Calculated properties

La2Pd4Ga3Al3 (space group P6/mmm), (10-10) plane strained biaxially by +2%
functional: revPBE
calculated E_gap: 0.00 eV

V2CN (space group P4/mmm), at 8 GPa
functional: DFT (PBEsol)
N(E) within ~0.2 eV of EF: 0.610 states/eV per atom
mean Fermi speed: 4.803 10⁵ m/s

Ag5PS4Cl2 (space group Amm2), +3% uniaxial strain along [001], other dimensions held
functional: PBE+D3
hole eff. mass (directional harmonic avg.): 1.481 m_0

Cd3In (space group Immm), -1.6% uniaxial strain along [100]
functional: DFT (PBEsol)
cell length a: 2.879 angstrom
b-axis length: 5.568 angstrom
unit-cell edge length c: 11.20 angstrom
D_calc: 8.366 g/cc
mean nearest-neighbor separation: 2.879 angstrom
shortest In–neighbor distance in the first coordination shell: 2.879 angstrom

rhombohedral graphite (C) (space group R-3m), -0.75% biaxial strain in the (0001) plane
functional: GFN1-xTB (tight binding)
remark: without LO-TO splitting
top zone-centre optical mode: 1548 cm-1
measured: unstrained C (diamond, Fd-3m): highest zone-centre phonon 1332 cm⁻¹ (single crystal, T2g, Raman)

Sr2RuSnO6 (space group C2/m), [100] axis strained uniaxially by +0.5%
functional: SevenNet-l3i5 (machine-learned potential)
volume: 13.3 Å3/atom

Ga4Al2P3Sb3 (space group P-4m2)
functional: SevenNet-0 (machine-learned potential)
elastic stiffness c44: 23.25 GPa
Poisson's ratio (Hill): 0.338
Vickers hardness HV from an empirical formula: 3.145 GPa
polycrystalline longitudinal elastic wave velocity vl: 4.394 km/s
polycrystalline transverse sound velocity: 2.174 km/s
elastic-constant Debye temperature TD: 249.0 K

In4AlPAs4 (space group Cm), (010) plane strained biaxially by -1%
functional: r2SCAN meta-GGA
cell length a: 13.88 angstrom
b-axis length: 4.246 angstrom
unit-cell edge length c: 10.26 angstrom
D_calc: 5.159 g/cc
mean nearest-neighbor separation: 2.536 angstrom
shortest As–neighbor distance in the first coordination shell: 2.444 angstrom

YBa2Cu3O7 (space group Pmmm), +1.5% shear deformation between [010] and [100]
functional: PET-OMat-S (machine-learned potential)
strain energy Es: 0.814 meV per atom
shearing stress (τ): 1.258 GPa

ideal β-cristobalite silica
functional: DFT (PBEsol)
electron band mass: 0.59 m_0
measured: SiO2 (amorphous): electron mass 0.5 m_e (film, tunnelling effective mass, thermally grown thin oxide, Fowler-Nordheim tunnelling)

AgCuAl4 (space group P4/mmm)
functional: PET-OMAD-S (machine-learned potential)
volume: 17.3 Å3/atom

ZnHfSi2O7 (space group C2)
functional: DFT (PBEsol)
remark: doubtful
hole eff. mass (directional harmonic avg.): 2.830 m_0

Ta6NbC7 (space group R-3m), under 12 GPa
functional: r2SCAN meta-GGA
cell length a: 3.126 angstrom
unit-cell edge length c: 53.59 angstrom
D_calc: 13.87 g/cc
mean nearest-neighbor separation: 2.207 angstrom
shortest C–neighbor distance in the first coordination shell: 2.198 angstrom
longest C bond length in the first coordination shell: 2.221 angstrom

Mg3CdN2I2 (space group Cmm2), [010] axis strained uniaxially by +2.4%
functional: PBE+D3
strain energy Es: 4.036 meV per atom
longitudinal stress in uniaxial tension (+) or compression (−): 2.332 GPa

ordered Ge0.375Si0.625 (space group Cm), [100] axis strained uniaxially by +1.5%
functional: DFT-LDA
volume: 21.0 Å3/atom

ordered Ta0.75Nb0.25C (space group Pm-3m)
functional: PET-OMat-S (machine-learned potential)
ΔEf: -0.61 eV atom⁻¹

LaAgZnAs2 (space group P3m1), +3.6% shear deformation between [1-100] and [0001]
functional: DFT (PBEsol)
strain energy Es: -0.282 meV per atom
shearing stress (τ): 0.060 GPa

LiRhPtBi (space group F-43m)
functional: DFT (PBE)
volume: 17.0 Å3/atom

CaIn2C2 (space group P2/m)
functional: WC
ΔEf: 0.84 eV atom⁻¹

pyrochlore yttrium hafnate (space group Fd-3m), +2% uniaxial deformation along [001], cell otherwise fixed
functional: DFT (PBE)
calculated Eg^dir: 3.178 eV

Sr4ScNbS8 (space group C2/m)
functional: DFT (PBE)
mean distance between the S site and its first-shell neighbors: 2.532 angstrom

AsAl3B2N6 (space group P3m1), at 1.5 GPa
functional: r2SCAN+rVV10
calculated E_gap: 0.00 eV

AuInSeTe (space group R3m)
functional: rVV10
N(E) within ~0.2 eV of EF: 0.259 states/eV per atom
mean Fermi speed: 4.275 10⁵ m/s

Na2BaNBr (space group P4/mmm), with the lattice vectors of Na2BaNI
functional: PET-OMat-S (machine-learned potential)
compression modulus: 20 GPa

Li4PdCdPb2 (space group R3m)
functional: DFT (PBE)
D_calc: 7.135 g/cc
mean nearest-neighbor separation: 2.803 angstrom
cell length a: 4.757 angstrom
unit-cell edge length c: 23.55 angstrom
average distance from the Pb site to its 14 nearest neighbors: 3.121 angstrom

W2MoSi6 (space group C2/m), [001] axis strained uniaxially by +2.4%
functional: DFT (PBE)
volume: 13.9 Å3/atom

KLaTi2O6 (space group Amm2), under biaxial strain of +2% in the (001) plane, other dimensions fixed
functional: vdW-DF-C09
calculated Eg^dir: 2.153 eV

Ir2PtCuAl8 (space group C222)
functional: DFT (PBEsol)
cell length a: 5.234 angstrom
b-axis length: 8.439 angstrom
unit-cell edge length c: 8.429 angstrom
D_calc: 7.662 g/cc
mean nearest-neighbor separation: 2.577 angstrom

Ta3NbSe16I2 (space group F222), [001] axis strained uniaxially by +2%
functional: PET-OMat-S+D3(BJ) (machine-learned potential)
volume: 25.8 Å3/atom

In2Al5P7 (space group R3m)
functional: DFT (PBEsol)
D_calc: 3.165 g/cc
mean nearest-neighbor separation: 2.385 angstrom
cell length a: 3.948 angstrom
unit-cell edge length c: 67.78 angstrom
average distance from the Al site to its 4 nearest neighbors: 2.390 angstrom

W3MoS2Te6 (space group Pm)
functional: PBE+D3(BJ)
shortest S–neighbor distance in the first coordination shell: 2.390 angstrom
longest S bond length in the first coordination shell: 2.415 angstrom

In3P2As (space group P3m1)
functional: SevenNet-l3i5 (machine-learned potential)
remark: without LO-TO splitting
top zone-centre optical mode: 327 cm-1